First-principles data

Task: estimate the DFT-HSE06 result for a Cu-on-Au substitution (8-fold site) in Ba₃Au₈Sn₃ (C2/m, no. 12) (6.25% Cu).
Answer: electronic DOS in a window of about ±0.4 eV centered on the Fermi energy 0.352 states/eV per atom

Q: What does DFT-PBEsol give for an Al-on-Si substitution (next to 2 Ni) in HfPt₂NiSi₄ (Pm, no. 6) (1 in 16)?
A: The electronic DOS in a window of about ±0.4 eV centered on the Fermi energy is 0.364 states/eV per atom.

Q: What does DFT-PBEsol give for a neutral N self-interstitial in Ca₅TaN₄F₂ (Amm2, no. 38) (36-atom cell)?
A: The electronic DOS in a window of about ±0.4 eV centered on the Fermi energy is 0.002 states/eV per atom.

Task: estimate the vdW-DF3-opt1 result for Sc₂Zn₃Al (P6₃/mmc, no. 194).
Answer: electronic DOS in a window of about ±0.4 eV centered on the Fermi energy 0.795 states/eV per atom

Q: What does DFT-HSE06 give for Sr₂MnO₃F (P4/nmm, no. 129) (remark: not the ground state)?
A: The electronic DOS in a window of about ±0.4 eV centered on the Fermi energy is 0.002 states/eV per atom and the largest atomic spin magnetic moment is 3.403 Bohr magnetons.

Q: What does DFT-PBEsol give for Pd substituting for Rh in BaRhPt2Ga4 (R-3m) (1 in 4)?
A: The electronic DOS in a window of about ±0.4 eV centered on the Fermi energy is 0.402 states/eV per atom.

Q: What does DFT-r2SCAN give for W₂Ru₂CuNi₃ (Fmmm, no. 69)?
A: The electronic DOS in a window of about ±0.4 eV centered on the Fermi energy is 0.714 states/eV per atom, the shear modulus (VRH average) is 114.2 GPa, the VRH-averaged elastic modulus E is 301.0 GPa, the ΔH_mix relative to WRuNi₂ (P4/mmm) and WRuCu₂ (P4/mmm) is 10.76 meV atom⁻¹, the Poisson's ratio (Voigt–Reuss–Hill average) is 0.318 and the vL (polycrystal) is 5.678 km s⁻¹.

Task: estimate the DFT-PBEsol result for Cu substituting for Mn in Cu2Sb-type MnAlGe (P4/nmm) (1 in 8).
Answer: electronic DOS in a window of about ±0.4 eV centered on the Fermi energy 0.506 states/eV per atom, electron spin polarization in an energy window around EF -26.21 %, M_tot per cell 12.52 Bohr magnetons and largest atomic spin magnetic moment 1.967 Bohr magnetons

Q: What does DFT-r2SCAN give for NdP₅ (P2₁/m, no. 11) (remark: doubtful: the result may owe much to the strain of another method's geometry)?
A: The electronic DOS in a window of about ±0.4 eV centered on the Fermi energy is 0.283 states/eV per atom.

Q: What does DFT-r2SCAN give for a Cl-on-N substitution in Ti₄SnSiN₂ (P6̄m2, no. 187) (1 in 8)?
A: The electronic DOS in a window of about ±0.4 eV centered on the Fermi energy is 0.621 states/eV per atom.

Q: What does DFT-PBEsol give for a Se-on-P substitution in rock-salt scandium phosphide (1 in 27)?
A: The electronic DOS in a window of about ±0.4 eV centered on the Fermi energy is 0.148 states/eV per atom.

Q: What does rev-vdW-DF2 give for SnMoPtSe₆ (Cm, no. 8)?
A: The electronic DOS in a window of about ±0.4 eV centered on the Fermi energy is 0.483 states/eV per atom.

Task: estimate the r2SCAN+rVV10 result for CoAl2 (P4/mmm).
Answer: electronic DOS in a window of about ±0.4 eV centered on the Fermi energy 0.394 states/eV per atom

Task: estimate the DFT-HSE06 result for Rh₂CuAl₈ (C2/m, no. 12).
Answer: electronic DOS in a window of about ±0.4 eV centered on the Fermi energy 0.246 states/eV per atom

Task: estimate the DFT-PBEsol result for a neutral Sc vacancy in ScHf₂ZrN₄ (P2/m, no. 10) (32-atom cell).
Answer: electronic DOS in a window of about ±0.4 eV centered on the Fermi energy 0.247 states/eV per atom

Task: estimate the HSE12s result for a neutral Al antisite on the Ga site (site 1 of 3) in Sr₂ZnGa₄Al₃ (P4̄m2, no. 115) (30-atom cell).
Answer: electronic DOS in a window of about ±0.4 eV centered on the Fermi energy 0.207 states/eV per atom

Task: estimate the DFT-PBEsol result for neutral O in an interstitial position in ScBiSe (P4/nmm, no. 129) (24-atom cell).
Answer: electronic DOS in a window of about ±0.4 eV centered on the Fermi energy 0.369 states/eV per atom

Q: What does DFT-HSE06 give for a neutral Rh vacancy (site 2 of 4) in kingstonite (Rh₃S₄) (C2/m, no. 12) (42-atom cell)?
A: The electronic DOS in a window of about ±0.4 eV centered on the Fermi energy is 0.250 states/eV per atom.

Task: estimate the DFT-HSE06 result for a Mn-on-Ru substitution (13-fold site) in NbRu₃Si₂ (P4/mmm, no. 123) (1 in 12).
Answer: electronic DOS in a window of about ±0.4 eV centered on the Fermi energy 0.367 states/eV per atom

Task: estimate the DFT-PBEsol result for a neutral Si vacancy (next to 3 Pt) in Mg₄IrPtSi₂ (P6̄m2, no. 187) (32-atom cell).
Answer: electronic DOS in a window of about ±0.4 eV centered on the Fermi energy 0.277 states/eV per atom

Task: estimate the BEEF-vdW result for a neutral Cu vacancy (12-fold site) in AuCu₂ (P6₃/mmc, no. 194) (36-atom cell).
Answer: electronic DOS in a window of about ±0.4 eV centered on the Fermi energy 0.299 states/eV per atom

Task: estimate the DFT-PBEsol result for a neutral Mg antisite on the In site in Mg₂La₃Pt₂AuIn (Amm2, no. 38) (36-atom cell).
Answer: electronic DOS in a window of about ±0.4 eV centered on the Fermi energy 0.692 states/eV per atom

Task: estimate the MVS result for a neutral H interstitial in Y8PtSe3S4 (R-3m) (32-atom cell).
Answer: electronic DOS in a window of about ±0.4 eV centered on the Fermi energy 0.400 states/eV per atom

Task: estimate the HSE03 result for Cd substituting for Zn in Sc2RuZn4 (P4/nmm) (1 in 16).
Answer: electronic DOS in a window of about ±0.4 eV centered on the Fermi energy 0.202 states/eV per atom